substitutional Ti on the Ta site in amorphous Cu50Ta50, mean over sites / r2SCAN meta-GGA (remark: not checked against measurements; a learned potential made the glass; only 2 sites gave a value; sites were chosen for an easy hop of the host's atom) / E_bind to an adjacent Ta vacancy (> 0 for attraction) 0.11 eV / activation barrier for a jump into an adjacent vacant Ta site 0.21 eV
substitutional Al on the Ta site in amorphous Cu50Ta50, mean over sites / r2SCAN meta-GGA (remark: not checked against measurements; a learned potential made the glass; only 2 sites gave a value; sites were chosen for an easy hop of the host's atom) / E_bind to an adjacent Ta vacancy (> 0 for attraction) -0.02 eV / activation barrier for a jump into an adjacent vacant Ta site 0.31 eV